Simulation summary

gas-phase reaction La(mmp)3 → La(mmp)2 + mmp, mmp: 1-methoxy-2-methyl-2-propoxo by ωB97M(2)//PBE0-D3(BJ) (remark: not checked against measurements; the functionals disagree widely) → bond dissociation enthalpy at 298 K 524.3 kJ/mol
diamond cubic Si, substitutional manganese impurity, total magnetization (μB): 2 for q = +1, 3 for q = 0 by r²SCAN + one-dimensional multiphonon theory with HSE06 coupling (remark: may be a broken-symmetry spin state; from an extrapolated curve; such values missed their lab check badly, and real capture can be far faster) → direct multiphonon capture cross-section at 300 K (hole capture at charge 0) 1.2e-14 cm²